{"formula": "AlIr2O6", "sg": "P21/c", "xc": "r2SCAN", "formation energy [eV per atom]": -1.6}
{"formula": "half-Heusler ScPtSb", "xc": "HSEsol", "formation energy [eV per atom]": -1.4}
{"formula": "Cu2SiSeS2", "sg": "Cc", "xc": "HSE06", "formation energy [eV per atom]": -0.5}
{"formula": "InAlN2", "sg": "Pna21", "xc": "HSEsol", "formation energy [eV per atom]": -0.8}